Simulation summary

Compound	Space group	Case	Method	Remark	Result
amorphous In-Zn oxide (In:Zn = 2:1)	-	O atom (bonded to 4 In; 3.10 Å from the defect) at interstitial H (charge +1; as a hydroxyl; nearest metals In at 2.6 Å, In at 2.6 Å, In at 2.6 Å, In at 2.7 Å and Zn at 2.8 Å)	LAK on r2SCAN geometries	such values missed their lab check; a learned potential made the glass; includes a lasting rearrangement of the glass	¹⁷O C_Q 2.15 MHz
galena (PbS)	-	Bi replacing Pb (Bi$_\text{Pb}$), with the pure elements as reservoirs	rev-vdW-DF2 with HSE06 band edges	not checked against measurements	formation energy (E$_{F}$ = E$_{g}$/2) 0.49 eV; preferred defect charge q with the electron chemical potential at mid-gap 1 e
P21/c Hf$_{0.75}$Zr$_{0.25}$O$_{2}$ with 3.12% of the cations replaced by Ca, charge-balanced by O vacancies at 1.56% site concentration	-	stress-free, one quasi-random Hf23Zr8CaO63 cell	r2SCAN+rVV10	-	mass density 8.815 g/cm³; effective polar vibrational mode frequency 344 cm-1
amorphous Ga-Zn oxide (Ga:Zn = 2:1)	-	H atom (of a hydroxyl; nearest O at 0.990 and 1.65 Å; its O has Ga at 1.89 Å (which has 4 O), Zn at 2.09 Å (4 O), Zn at 2.45 Å (5 O)) at interstitial H (charge -1; as a hydroxyl; nearest metals Ga at 2.2 Å, Ga at 2.2 Å, Zn at 2.4 Å, Ga at 2.9 Å and Ga at 3.1 Å)	LAK on r2SCAN geometries	such values missed their lab check, which had only other elements; a learned potential made the glass; metals trap two of the electrons	²H quadrupole coupling C_Q (eQV_zz/h) 0.206 MHz; electric field gradient asymmetry parameter 0.13
Si$_{3}$N$_{4}$(0001) (β phase, NH$_{2}$: 6.0 nm⁻², NH: 6.0 nm⁻²)	-	O atom (in C6H14O3V; bonded to V) of the adsorbed product of the step N-H* + VO(OiPr)3 → N-VO(OiPr)2* + iPrOH, coverage 0.67 per nm²	PBEsol ΔSCF on r2SCAN+rVV10 geometries	not checked against measurements; the product may have lower forms; less sure, as electrons probably drifted into a level that the hole pulls down	core-level O 1s binding-energy shift (relative to O bonded to V in gaseous VO(OiPr)3) -1.68 eV
the reaction Zn(C2H5)2* → Zn(C2H5)* + C2H5* on Mo(110) precovered with 5.3 Br per nm²	-	1.12 nm² cell	r2SCAN+rVV10//rev-vdW-DF2	the same calculation in rev-vdW-DF2 missed its lab check on clean surfaces' barriers; the layer rearranges into a higher form than its reference, and a lower one may exist	E$_{a}$ from the adsorbed reactant 0.15 eV; E$_{a}$,app (from the gas-phase reactant) -1.32 eV; transition-state energy relative to that on the clean surface, both referenced to the gas phase 0.60 eV
Si dangling bond back-bonded to two Si and one O near the HfO$_{2}$/Si(001) interface	-	0.6 Å into the Si from interface 2, the lower (001) face of Si against HfO2, total charge 0, reaction: Si• + H2O → Si-OH + H	LC-ωPBE + transition-state theory with a kT/h prefactor	one path at one site in one model; the released atom ends up bonded, not free; an end point may not be fully relaxed; more than one step, with one saddle converged; not checked against measurements	log10 k_−1 (k_−1 in s⁻¹, reverse step, ZPE-corrected) at 125 °C -5.8; log10 k_−1 (k_−1 in s⁻¹, reverse step, ZPE-corrected) at 400 °C 2.1
CoSi2	Fm-3m	added Ar atom, having taken the site of one Co, which it pushed off	r2SCAN meta-GGA	probably only metastable against splitting into two defects	ΔV$_{rel}$, 192-site supercell 26.1 Å³; separation between the defect atom and its nearest Si neighbour 2.63 Å; Bader net charge of the argon atom forming the defect -0.22 e
polar orthorhombic (Pca21) HfO2 with Ag on 6.25% of the cation sites and compensating vacancies on 4.69% of the O sites	-	stress-free, one quasi-random Hf30Ag2O61 cell, single domain, axis 1 the long one and 3 along the polarization as counted from fluorite	DFT (PBEsol)	not checked against measurements	substrate-clamped piezoelectric response d33,f along c -1.91 pm/V
decomposition of adsorbed SiBr$_{2}$CH$_{3}$ to adsorbed CH$_{3}$ and adsorbed SiBr$_{2}$ on the W(110) surface	-	-	r2SCAN+rVV10//rev-vdW-DF2	the same calculation in rev-vdW-DF2 missed its lab check; the barrier may be far too high, as the path may not begin at the reactant's lowest pose; only an estimate, as no saddle converged; a reactant or product has no intact minimum; further bonds break past the saddle	E$_{a}$ from the adsorbed reactant 1.93 eV
second transition state for H$_{3}$PO$_{4}$-assisted hydrolysis of the Si–Ge bond in the SiGe cluster model Si(GeH$_{3}$)$_{2}$(OH)-GeH$_{3}$ in aqueous solution	-	3 further explicit waters, etchant at 1 mol/L, direct path with no adduct; at this point: 2 H transfers	ωB97M-V/SMD//B3LYP-D4	-	IAO charge on the central Si atom 1.09 e; leaving Ge atom charge (IAO) -0.11 e
aqueous reaction H2O + H16GeO2Si9 (SMILES O[Si]1(O)[SiH]2[SiH2][SiH]3[SiH2][SiH]([SiH2]2)[SiH2][GeH]1[SiH2]3) → H18GeO3Si9 (SMILES O[Si](O)(O)[SiH]1[SiH2][SiH]2[SiH2][GeH2][SiH2][SiH]([SiH2]2)[SiH2]1)	-	undissociated molecules at 1 mol/L in pure water, no explicit solvent	ωB97M-V/C-PCM//B3LYP-D4	checked against only a few measurements	ΔG of reaction (25 °C) -62.3 kJ/mol